First-principles data

## ordered Ba₀.₇₅Sr₀.₂₅ in C2/m, (1 0 0) surface plane, film thickness 12.2 Å
r2SCAN+D3(BJ)+SOC results
remark: doubtful: it includes the strain energy of another functional's geometry
specific surface energy: 0.36 J/m^2

## BaIr₈P₄ in I4/m, (1 1 0) surface plane, film thickness 22.0 Å
HSEsol results
DOS near EF (about ±0.2 eV): 0.294 states/eV per atom

## CaS₂O₆ in R3
r2SCAN+D3(BJ) results
remark: doubtful
hole effective mass (harmonic mean over directions): 2.627 m₀

## Mg2OsRuO8 in P2
HSE06 results
remark: doubtful
largest single-site spin moment (m_max): 1.888 Bohr magnetons

## MgY₃Rh₈ in Cm, neutral Rh_Y center (next to 3 Mg, 12 Rh and 1 Y), relative to the pure elements, supercell of 36 atoms
MACE-MPA-0 (machine-learned potential) results
E_form: 3.07 eV

## CaMg4Au2 in P42/mnm
revTPSS results
DOS near EF (about ±0.4 eV): 0.408 states/eV per atom

## ordered Ta₁.₅Nb₀.₅SnO₆ in P1
r2SCAN results
hole effective mass (harmonic mean over directions): 1.114 m₀
energy of mixing ΔE_mix (reference states: Ta₂SnO₆ and Nb₂SnO₆, both in space group C2/c): 0.047 meV per atom

## Ni₈Cu₃ in C2/m, (1 0 0) surface plane, film thickness 7.5 Å
r2SCAN results
specific surface energy: 2.54 J/m^2

## RhNi₂Zn₃ in P4/mmm, (1 0 1) surface plane, film thickness 11.0 Å
PBEsol results
specific surface energy: 2.22 J/m^2

## Mg14YSn in Amm2, Cd substituting for Mg (site 4 of 7), 1 in 42
HSE06 results
energy of substitution: -0.33 eV

## La₂Pd₃AuSb₄ in P4̄m2, neutral V_Sb center (site 1 of 3), supercell size: 30 atoms
PBEsol results
DOS near EF (about ±0.4 eV): 0.405 states/eV per atom

## Co₃Si in P6₃/mmc, Be_Si center, substitution level 1/6
PBEsol+DMFT results
largest screened d-shell local moment in the paramagnetic phase: 0.412 Bohr magnetons
maximum instantaneous local moment of a d shell: 1.477 Bohr magnetons

## Pt₂Pd₈Bi in C2/m, (1 0 0) surface plane, film thickness 20.7 Å
r2SCAN results
electron work function: 5.13 eV

## SrPdNiSb2 in P4/nmm
PBEsol results
DOS near EF (about ±0.2 eV): 0.511 states/eV per atom

## infinite-layer SrCuO2 in P4/mmm, Re substituting for Sr, 1 in 8
PBEsol results
remark: doubtful
net spin magnetisation per cell: 2.077 Bohr magnetons

## Zr₃PtN in Cmcm
r2SCAN+SOC results
DOS near EF (about ±0.4 eV): 0.529 states/eV per atom